First-principles data

| compound | symmetry | case | method | remark | result |
|---|---|---|---|---|---|
| Sc2CrPt9 | P4/mmm | Mn substituting for Sc, 1 in 4 | BEEF-vdW | - | density of states within about 0.4 eV of the Fermi level 0.861 states/eV per atom; spin polarisation near the Fermi level 30.66 %; net spin moment of the cell 9.068 μB; largest spin moment on one atom 3.854 μB |
| trigonal Al4N2PAs | P3m1 | neutral lithium in an interstitial position, 32-atom simulation cell | GGA-PBEsol | - | density of states within about 0.4 eV of the Fermi level 0.135 states/eV per atom |
| CaHfS3 | Pnma | - | PET-MAD-S 1.6+D3(BJ) (machine-learned potential) | - | volume 21.5 Å³ per atom |
| GaAl2As3 | P63mc | Ge substituting for As (next to 4 Al), 1 in 24 | WC | doubtful | net spin moment of the cell 0.470 μB; largest spin moment on one atom 0.045 μB |
| trigonal Sc3Pt2 | P-3m1 | - | SCAN+rVV10 | - | density of states within about 0.2 eV of the Fermi level 0.498 states/eV per atom |
| hexagonal Mg2Ga | P-62m | calcium replacing magnesium (13-fold site), 1 of 18 replaced | HSE | - | substitution energy -0.58 eV |
| tetragonal Ir3Ni(1 1 0) | P4/mmm | film 7.6 angstroms in thickness | WC | - | calculated band gap 0.00 eV |
| ScNi2In | Fm-3m | Nb substituting for Sc, 25% Nb | GGA-PBEsol | - | density of states within about 0.4 eV of the Fermi level 0.690 states/eV per atom |
| orthorhombic CdPtRh2O6 | Cmmm | neutral vacancy on the rhodium sublattice, 30-atom simulation cell | r²SCAN | - | mean outward shift of the defect site's first shell of neighbours 0.269 Å; largest shift of a host atom 0.478 Å |
| A15 Nb3Au | - | scandium replacing gold, 1 of 8 replaced | r²SCAN | - | substitution energy 0.92 eV |
| trigonal ordered Cd0.75Zn0.25S | P3m1 | gallium replacing zinc (site 1 of 2), 1 of 6 replaced | HSE | doubtful: it includes the strain energy of another functional's geometry | substitution energy 1.58 eV |
| cubic TiV2Ir | F-43m | chromium replacing vanadium (next to 4 Ti and 4 V), 1 of 16 replaced | r²SCAN | - | density of states within about 0.4 eV of the Fermi level 0.763 states/eV per atom |
| tetragonal LaMo23Ir8 | I-4m2 | - | r²SCAN | - | lattice constant a 10.03 Å; lattice constant c 10.01 Å |
| PdAu2Zn2 | R-3m | (0001) surface, 9.5 Å film | PET-OMat-S (machine-learned potential) | - | surface energy 0.88 J/m² |
| RuAl2 | I4/mmm | Hg substituting for Al, 1 in 18 | TM | doubtful: it includes the strain energy of another functional's geometry | substitution energy 2.30 eV |
| orthorhombic MgTi4N5 | Immm | - | r²SCAN | - | lattice constant a 3.001 Å; lattice constant b 4.225 Å; lattice constant c 15.01 Å; density 4.986 g/cm³; mean distance to the nearest neighbour 2.108 Å; shortest distance between two atoms 2.099 Å |
| monoclinic MnGeCl4 | C2/m | neutral germanium-on-manganese antisite, 36-atom simulation cell | r2SCAN+rVV10 | - | net spin moment of the cell 25 μB; largest spin moment on one atom 4.532 μB |
| RuNi2Ga3 | P4/mmm | (110) surface, 8.5 Å film | BEEF-vdW | - | calculated band gap 0.00 eV |
| KClF6 | R-3 | (11-20) surface, 7.5 Å film | r²SCAN | - | mean distance to the nearest neighbour 1.898 Å; distance between the film's outermost nuclei 6.766 Å; shortest distance between two atoms 1.718 Å |
| monoclinic CaMnF6(1 0 0) | C2/m | film 11.7 angstroms in thickness | HSEsol | - | calculated band gap 4.96 eV |
| rhombohedral SiSbSe3 | R-3 | - | PBEsol+D3 | doubtful: it includes the strain energy of another functional's geometry | formation energy -0.32 eV per atom |
| monoclinic HfTi2Fe3Ir2RhGa3 | Cm | - | MACE-MPA-0 (machine-learned potential) | - | transverse speed of sound in a polycrystal 2.698 km/s; elastic Debye temperature 372.9 K |
| tetragonal LaCoIrGe2 | I-4m2 | - | PBEsol+DMFT | - | largest lasting moment of a d shell in the paramagnet 0.277 μB; largest instantaneous moment of a d shell 1.447 μB; mass enhancement of the quasiparticles 1.281 |
| hexagonal Hf6FeSn2 | P-62m | - | r2SCAN+rVV10 | - | formation energy -0.33 eV per atom |
| Cd3Se2Te | Fdd2 | P substituting for Se (site 2 of 3), 1 in 8 | HSE | doubtful: it includes the strain energy of another functional's geometry | substitution energy 2.55 eV |
| trigonal ZnHfN2(11-20) | P3m1 | film 4.8 angstroms in thickness | GGA-PBEsol | - | ionization potential 4.32 eV |
| orthorhombic W2MoGe2Si4 | Fmm2 | - | GGA-PBEsol | - | volume 13.9 Å³ per atom |
| monoclinic Mg2PdAu8(1 1 0) | C2/m | film 3.9 angstroms in thickness | r²SCAN | doubtful: the cells may differ in a second way, such as a distortion that only some of them made, so their differences needn't come from the stated change | surface energy 1.15 J/m² |
| rhombohedral RuPdSi4 | R-3m | - | PET-MAD-S 1.6 (machine-learned potential) | - | elastic constant C44 10.41 GPa; Poisson's ratio (Hill average) 0.451 |
| rhombohedral ordered In0.5Ga1.5NSb | R3m | - | BEEF-vdW | - | density of states within about 0.2 eV of the Fermi level 0.212 states/eV per atom |
| tetragonal Ta8Pd(1 0 0) | I4/mmm | film 4.8 angstroms in thickness | HISS | - | work function 3.68 eV |
| cubic ScAgCuAl | F-43m | cadmium replacing aluminum, 1 of 8 replaced | GGA-PBEsol | - | substitution energy 0.56 eV |